Calculated properties

| Formula | Case | Theory | Remark | BE(Zn 2p3/2) relative to E_vac of the surface prior to adsorption (single-line experimental calibration) [eV] |
|---|---|---|---|---|
| unfunctionalized (10-10) face of ZnO in the wurtzite structure | surface Zn atom (bonded to 3 O, and to Cl of the adsorbate; level with the adsorbate-free surface's top heavy atom; one of 3 alike) beside the adsorbed product of the step MoO2Cl* → MoO2* + Cl* (earlier: MoO2Cl2 dissociates at its bond to Cl), coverage 0.75 × 10¹⁴ cm⁻² | HSE06 ΔSCF on r²SCAN+rVV10 geometries | its lab check passed, but had no case like this; its calibration, in a metal, may not carry over; the product may have lower forms | 1026.80 |